We ran r²SCAN on an O atom (bonded to 3 Ga; 2.75 Å from the defect) at interstitial H (charge +1; as a hydroxyl; nearest metals Zn at 2.6 Å, In at 2.6 Å, In at 2.7 Å, Ga at 3.4 Å and Ga at 3.4 Å) in amorphous InGaZnO4 (cooled at 270 K/ps) (remark: such values missed their lab check; a learned potential made the glass) and found that its ¹⁷O quadrupolar coupling constant C_Q is 4.13 MHz and its quadrupolar asymmetry parameter η_Q is 0.70.